crystal  symmetry  functional  ΔE_f [eV per atom]
HfNiAl2  Cmcm  DFT-r2SCAN  -0.63